Simulation summary

A Cl atom (in ClP; bonded to P) of reacted PCl3 (split into ClP (on O and Ru) and 2 × Cl (on Ru)) on Ru(0001)-(2×2) with 0.25 ML of O in hcp sites (θ = 0.99 nm⁻²) was studied in r2SCAN+rVV10 (remark: other products may be lower), where its bond length Cl-P equals 2.04 Å and its height above the adsorbate-free surface's top heavy atom equals 2.4 Å. A Cl atom (bonded to P; one of 3 alike) of intact adsorbed PCl3 on clean Si(100)-p(2×2) with buckled dimers (θ = 0.85 nm⁻²) was studied in r2SCAN+rVV10 (remark: at best metastable, as a reacted form is lower), where its bond length Cl-P equals 2.01 Å and its height above the adsorbate-free surface's top heavy atom equals 2.8 Å. A Cl atom (bonded to P; one of 3 alike) of gaseous phosphoryl chloride (POCl3) (free gas-phase molecule) was studied in r2SCAN+rVV10, where its bond length Cl-P equals 2.00 Å. A Cl atom (bonded to P of the surface) of reacted Cl2 (split into Cl (on In) and Cl (on P)) on bare, unpassivated (110) InP (θ = 0.68 nm⁻²) was studied in r2SCAN+rVV10 (remark: other products may be lower), where its bond length Cl-P (to the surface) equals 2.08 Å and its height above the adsorbate-free surface's top heavy atom equals 1.1 Å.